| compound | space group | system | functional | remark | result |
|---|---|---|---|---|---|
| InGaZnO₄ (IGZO) | P2/m | N_O-N_O complex, cation-ordered supercell, global-minimum configuration found per charge state | r²SCAN | not checked against measurements | ΔV_rel (q = -1, EF = EV) 2.5 Å^3; relaxation volume in charge state -1 with the Fermi level at the conduction band minimum -0.7 Å^3 |
| monoclinic HfO2 | P21/c | vacancy of O next to a vacancy of O, in its lowest form at each charge | r²SCAN | not checked against measurements | ΔV_rel (q = -1, EF = EV) -1.7 Å^3; relaxation volume in charge state -1 with the Fermi level at the conduction band minimum -2.6 Å^3 |
| β-silicon nitride | - | V_N-O_N complex, in the lowest-energy configuration along its migration path | DD-r2SCAN | a rival form or path lies close; the pair may not be bound; not checked against measurements | ΔV_rel (q = +2, EF = EV) -2.2 Å^3; relaxation volume in charge state +2 with the Fermi level at the conduction band minimum 2.3 Å^3 |
| α-tantalum metal | - | Nᵢ center, in the lowest-energy configuration along its migration path | RPBE | the same calculation in PBEsol missed its lab check | relaxation volume 6.5 Å^3 |
| beta-gallium(III) oxide | - | Kᵢ center, in the lowest-energy configuration along its migration path | PBEsol | a rival form or path lies close; not checked against measurements | ΔV_rel (q = +1, EF = EV) 20.5 Å^3; relaxation volume in charge state +1 with the Fermi level at the conduction band minimum 27.8 Å^3 |
| 4H-silicon carbide | - | P_C-F_C complex, most favourable atomic arrangement for each defect charge | HSE06 | not checked against measurements | ΔV_rel (q = +1, EF = EV) 16.6 Å^3; relaxation volume in charge state +1 with the Fermi level at the conduction band minimum 16.9 Å^3; linear strain dependence of the formation energy under in-plane biaxial tension on (001), defect charge +1, Fermi level pinned at the valence band edge -250 meV/%; rate of change of the formation energy with uniaxial-stress tensile strain along [100], q = +1, Fermi energy at the valence band edge, lowest value over orientations -176 meV/%; strain coefficient of the formation energy (tension positive) for uniaxial loading along [100] with free lateral relaxation, most positive over orientations, charge +1, Fermi level at EV 20 meV/% |
| A-type lanthana | - | V_O-F_O complex, in the lowest-energy configuration along its migration path | r²SCAN | the pair may not be bound; a rival form or path lies close; an unsure charge correction; not checked against measurements | ΔV_rel (q = +3, EF = EV) 8.2 Å^3; relaxation volume in charge state +3 with the Fermi level at the conduction band minimum 9.1 Å^3 |
| InAs (indium(III) arsenide) | F4̄3m | Sb_In at the ISF on the (111) plane, charge state 0 | r2SCAN (VASP) | - | relaxation volume far from the fault 13.3 Å^3 |
| Al₃Sc (scandium trialuminide) | Pm3̄m | He bound to the Al vacancy, He coordinated by 8 Al and 4 Sc | r²SCAN | rough, from a coarse k-mesh | relaxation volume 4.5 Å^3 |
| Hf (hafnium) | P6₃/mmc | Hf diffusion via vacancies, diffusion of the material's own atoms | r²SCAN | - | ΔV_rel (ground state) -8.2 Å^3; V_rel (saddle point) -9.7 Å^3 |
| epsilon-cobalt monosilicide | - | P_Si center | r²SCAN | a doubtful electronic state; not checked against measurements | relaxation volume -0.6 Å^3; dE_f/dε for biaxial strain in the (001) plane, tension positive 12 meV/%; slope of defect formation energy vs. axial tensile strain, uniaxial stress in the [100] direction 4 meV/% |
| ZnO (zinc(II) oxide) | - | Heᵢ center, in the lowest-energy configuration along its migration path | PBEsol | not checked against measurements | relaxation volume of the defect with charge 0 3.1 Å^3 |
| alpha-molybdenum disilicide | I4/mmm | Cr_Mo center | PBEsol | not checked against measurements | relaxation volume -4.3 Å^3; dE_f/dε for biaxial strain in the (001) plane, tension positive 89 meV/%; slope of defect formation energy vs. axial tensile strain, uniaxial stress in the [100] direction 33 meV/% |
| α-quartz SiO2 | P3221 | Be on Si's site, in its lowest form at each charge | r²SCAN | the spin is unsure; depends on the cell's size; not checked against measurements | relaxation volume of the defect with charge 0 8.9 Å^3; rate of change of formation energy with (001) in-plane biaxial tensile strain at charge 0 -90 meV/%; minimum ∂E_form/∂ε over orientations, uniaxial tension along [100] with lateral relaxation, charge state 0 -72 meV/%; rate of change of the formation energy with uniaxial-stress tensile strain along [100], q = 0, highest value over orientations 10 meV/% |
| TiN (titanium mononitride) | - | Ni_Ti center | r²SCAN | not checked against measurements | relaxation volume 0.8 Å^3; dE_f/dε for biaxial strain in the (001) plane, tension positive -24 meV/%; slope of defect formation energy vs. axial tensile strain, uniaxial stress in the [100] direction -10 meV/% |
| Ag (elemental silver) | Fm3̄m | S_Ag center | r²SCAN | - | relaxation volume in a 216-site supercell 1.8 Å^3; minimum interatomic distance between the defect atom and Ag 2.92 Å; Bader charge of the S defect atom -0.69 e |
| Fe | Im-3m | C trapped at a vacancy, ferromagnetic, C next to 5 Fe | RPBE | rough, from a coarse k-mesh | relaxation volume 1.9 Å^3 |
| MgO | Fm-3m | Os on Mg's site, in its lowest form at each charge | DD-r2SCAN | not checked against measurements | ΔV_rel (q = +2, EF = EV) 5.1 Å^3; relaxation volume in charge state +2 with the Fermi level at the conduction band minimum 25.9 Å^3 |
| diamond cubic Si | Fd-3m | Pd on Si's site, in its lowest form at each charge | DD-r2SCAN | - | ΔV_rel (q = +2, EF = EV) -0.4 Å^3; relaxation volume in charge state +2 with the Fermi level at the conduction band minimum -5.9 Å^3; linear strain dependence of the formation energy under in-plane biaxial tension on (001), defect charge +2, Fermi level pinned at the valence band edge 3 meV/%; first derivative of the defect formation energy with respect to tensile strain, [110] uniaxial stress, q = +2, Fermi level pinned at the top of the valence band 2 meV/% |
| GaN (gallium(III) nitride) | - | V_Ga-O_N complex, most favourable atomic arrangement for each defect charge | HSE06 | not checked against measurements | ΔV_rel (q = -2, EF = EV) 2.7 Å^3; relaxation volume in charge state -2 with the Fermi level at the conduction band minimum -9.5 Å^3; linear strain dependence of the formation energy under in-plane biaxial tension on (001), defect charge -2, Fermi level pinned at the valence band edge -27 meV/%; rate of change of the formation energy with uniaxial-stress tensile strain along [100], q = -2, Fermi energy at the valence band edge, lowest value over orientations -13 meV/%; strain coefficient of the formation energy (tension positive) for uniaxial loading along [100] with free lateral relaxation, most positive over orientations, charge -2, Fermi level at EV -1 meV/% |
| Rh | Fm-3m | He migration by the interstitial mechanism, at the highest saddle for diffusion in three dimensions, He next to 4 Rh | r²SCAN | rough, from a coarse k-mesh | relaxation volume 8.6 Å^3 |
| TiSi₂ (titanium disilicide) | Cmcm | F bound to the Si vacancy, lowest-energy Si site, F coordinated by 3 Ti and 3 Si | r²SCAN | rough, from a coarse k-mesh | relaxation volume 2.3 Å^3 |
| Al (aluminum) | Fm3̄m | Cr_Al center | r²SCAN | it's magnetic in only some functionals | relaxation volume in a 216-site supercell -3.8 Å^3; minimum interatomic distance between the defect atom and Al 2.79 Å; μ_Cr of the defect atom (local, > 0 if aligned with the cell moment) 2.93 μ_B |
| Mo | Im-3m | S on Mo's site | RPBE | the same calculation in PBEsol missed its lab check | relaxation volume -2.5 Å^3; min. slope of formation energy vs. (110) in-plane biaxial tensile strain across orientational variants of the defect 41 meV/%; largest (most positive or least negative) strain derivative of the formation energy among defect orientations, (110) biaxial tension 47 meV/%; strain derivative of the defect formation energy for uniaxial stress along [100] (tensile strain positive), minimum over defect orientations 17 meV/%; strain derivative of the defect formation energy for uniaxial stress along [100] (tensile strain positive), maximum over defect orientations 24 meV/% |